- InGaZnO4 (amorphous, low density, 5.24 g/cm³), O atom (bonded to 1 In and 2 Ga; 3.04 Å from the defect) at interstitial H (charge -1; as H on metal; nearest metals In at 1.8 Å, In at 1.9 Å, Zn at 2.6 Å, Ga at 2.8 Å and In at 3.4 Å): r2SCAN meta-GGA (remark: not checked against measurements; a learned potential made the glass; usually not the lowest form at this charge; includes a lasting rearrangement of the glass; without the cell's charged background, about 0.2 eV higher per unit of positive charge; with the core hole its sign may differ) initial-state chemical shift of the O 1s binding energy from its mean in the defect-free film 0.08 eV, change in the atom's initial-state O 1s binding energy on introducing the defect -0.04 eV